First-principles data

- PtNi4CuAl4 (Amm2): BEEF-vdW (remark: doubtful: it includes the strain energy of another functional's geometry) energy of formation -0.57 eV/atom